First-principles data

crystal; symmetry; functional; remark; excess enthalpy over a mechanical mixture of P2 SnHfSiO6 and P2 ZrHfSiO6 [meV/atom]
ZrSnHf2Si2O12; #5; PBE0; doubtful: it includes the strain energy of another functional's geometry; -0.667